Q: What does r²SCAN molecular dynamics give for the recoil ejection of NH3 from the surface of initially bare TiN(100), then modified (added H: 16.8 per nm²) (kick along the outward normal to the group NH3 as a whole, which has 1 N-Ti bond to the surface and whose N lies 0.49 Å below the highest atom, 0.71 nm² cell at 0 K) (remark: not checked against measurements)?
A: The outward kinetic energy left to the NH3 once it has escaped (estimated after a recoil of 2.438 eV) is 0.88 eV.

Task: estimate the r²SCAN molecular dynamics result for the recoil ejection of NH3 from the surface of β-Si3N4(0001) with surface densities of 6.0 nm⁻² NH2 and 6.0 nm⁻² NH, further modified by 1.3 nm⁻² of added HF (outward-normal kick to the whole NH3, not covalently bound, N 0.64 Å below the topmost atom, 1.50 nm² surface cell at 0 K) (remark: not checked against measurements; may be off, as the trajectory didn't conserve energy well).
Answer: outward kinetic energy left to the NH3 once it has escaped (estimated after a recoil of 0.4487 eV) 0.02 eV